Computed values

1. Ru$_{2}$ZnAl$_{3}$ in P4/mmm, No. 123, (101) face, d$_{slab}$ = 11.7 Å: DFT-PBEsol workfunction 4.01 eV
2. V3PO7 in R3m, (11-20) surface, 4.0 Å film: hybrid DFT (HSE06) highest spin moment of any atom 1.949 Bohr magnetons
3. RuNiCu$_{2}$Al$_{4}$ in Amm2, No. 38, neutral antisite nickel on the ruthenium sublattice ($\mathrm{Ni_{Ru}}$), 32-atom supercell, referenced to the pure elements: DFT-PBEsol E$_{f}$ 0.33 eV
4. InGaAlTe$_{4}$ in I$\bar{4}$, No. 82: hybrid DFT (HSE06) DOS near E$_{F}$ (about ±0.4 eV) 0.244 states/eV per atom
5. TaCo$_{4}$Ga$_{3}$ in I4/mmm, No. 139, (100) face, d$_{slab}$ = 8.2 Å: DFT-PBEsol E$_{surf}$ 1.86 J/m2
6. Ca$_{2}$Ag$_{5}$Zn$_{2}$ in P4/mmm, No. 123, gallium-for-zinc substitution ($\mathrm{Ga_{Zn}}$), 1/8 substitution: GAM (remark: doubtful: it includes the strain energy of another functional's geometry) energy of substitution -0.33 eV
7. Hf$_{2}$Zr$_{7}$ in P$\bar{6}$2m, No. 189, (10$\bar{1}$0) face, d$_{slab}$ = 7.5 Å: DFT (r2SCAN) ⟨d$_{NN}$⟩ 3.009 Å, z$_{max}$ − z$_{min}$ of the slab's atomic positions 5.044 Å, separation of the closest pair of atoms 2.977 Å
8. AgSn$_{2}$Bi in Cmcm, No. 63: DFT-PBEsol formation energy per atom 0.01 eV per atom
9. TiGeTe$_{4}$ in Cmc2$_{1}$, No. 36, sheet, 1 monolayer: r²SCAN+D3(BJ) ⟨d$_{NN}$⟩ 2.689 Å, height difference Δz between the highest and lowest atoms 7.155 Å, a 3.901 Å, unit-cell parameter b 10.79 Å
10. WRh5 in P-62m, (10-10) surface, 12.2 Å film: DFT (r2SCAN) ⟨d$_{NN}$⟩ 2.634 Å, z$_{max}$ − z$_{min}$ of the slab's atomic positions 10.84 Å, separation of the closest pair of atoms 2.571 Å
11. Pd$_{6}$Zn$_{2}$B in Fm$\bar{3}$m, No. 225: PET-MAD-S 1.6 (machine-learned potential) G$_{VRH}$ 57.87 GPa, VRH Young's modulus 153.7 GPa, stiffness matrix element C11 216.1 GPa, stiffness matrix element C12 115.8 GPa, stiffness matrix element C44 63.67 GPa, isotropic Poisson ratio (VRH) 0.328
12. MoO$_{2}$ in Fm$\bar{3}$m, No. 225, (111) face, d$_{slab}$ = 8.5 Å: MACE-MPA-0 (machine-learned potential) E$_{surf}$ 0.65 J/m2
13. TiSn4S8Se2 in C2/m: HSE06+D3(BJ) computed E$_{g}$^dir 1.492 eV
14. Ti$_{2}$Al in P6$_{3}$/mmc, No. 194, (10$\bar{1}$0) face, d$_{slab}$ = 7.8 Å: r²SCAN+rVV10 workfunction 4.04 eV
15. Li2CaAg2P2 in R-3m, (10-11) surface, 10.9 Å film: hybrid DFT (HSE06) computed E$_{g}$^dir 0.901 eV
16. Pd2NiTe2 in Ibam: MACE-MPA-0 (machine-learned potential) formation energy per atom -0.34 eV per atom